We ran BEEF-vdW on V6CN2 (P312) and found that its electronic DOS in a window of about ±0.2 eV centered on the Fermi energy is 0.530 states/eV per atom.

We ran MS1 on tetragonal SnCdSeTe (P4mm, No. 99) and found that its electronic DOS in a window of about ±0.2 eV centered on the Fermi energy is 0.188 states/eV per atom and its average Fermi velocity is 6.467 10⁵ m/s.

When monoclinic La2GaSbTe6 (Cm, No. 8) is calculated with DFT-LDA (remark: doubtful: this method may have relaxed the cell to another structure than the given one), the atomic volume is 34.3 Å³/atom.

We ran rVV10 on Bi2STeCl2 (P3m1) and found that its atomic volume is 31.0 Å³/atom.

When tetragonal ordered ZnSe0.25S0.5Te0.25 (I-4, No. 82) (-2% biaxial strain in the (100) plane) is calculated with r²SCAN, the lowest zone-centre optic mode frequency (negative when imaginary) is 73.03 cm^-1, the average electronic part of the relative permittivity is 6.358 and the orientationally averaged refractive index in the long-wavelength limit is 2.522.

When rhombohedral Ga5AlSb6 (R3, No. 146) is calculated with MACE-MPA-0 (machine-learned potential), the lowest zone-centre optic mode frequency (negative when imaginary) is 48.64 cm^-1.

We ran HSE on Cr3Si-type trimolybdenum silicide and found that its electronic DOS in a window of about ±0.4 eV centered on the Fermi energy is 0.404 states/eV per atom.

When cubic ordered Cs0.5Rb0.5VN2 (F-43m, No. 216) is calculated with r²SCAN, the lowest zone-centre optic mode frequency (negative when imaginary) is 57.97 cm^-1.

We ran rMS-RPBEl on orthorhombic HfAu4Ga (Cmmm, No. 65) and found that its enthalpy of formation is -0.45 eV per atom.

When Ti3VC2Ge2 (P3m1) is calculated with HSE (remark: without LO-TO splitting), the highest phonon wavenumber at q = 0 (without LO–TO splitting) is 670 cm^-1.

We ran HSE on orthorhombic Rb4AuBr3 (Cmmm, No. 65) (on the lattice of Cs4AuBr3) (remark: without LO-TO splitting) and found that its highest phonon wavenumber at q = 0 (without LO–TO splitting) is 74 cm^-1.

When tetragonal ordered InAs0.5P0.5 (P4/mmm, No. 123) is calculated with GFN1-xTB (tight binding), the atomic volume is 19.6 Å³/atom.

We ran r2SCAN+D3(BJ) on rhombohedral K3RbBeP2 (R3m, No. 160) and found that its atomic volume is 32.3 Å³/atom.

We ran TM on rhombohedral molybdenum triboride (MoB3) (R-3m, No. 166) and found that its enthalpy of formation is -0.34 eV per atom.

When AlBN2 (Pmc21) (at 4 GPa) is calculated with GGA-PBEsol (remark: without LO-TO splitting), the highest phonon wavenumber at q = 0 (without LO–TO splitting) is 1022 cm^-1.

When Y2FeZnC (P4/mmm) (+1.2% uniaxial strain along [110]) is calculated with GGA-PBEsol, the electronic DOS in a window of about ±0.2 eV centered on the Fermi energy is 0.413 states/eV per atom, the strain energy Es is 0.835 meV/atom and the stress along the uniaxial loading direction (positive for tension) is 1.293 GPa.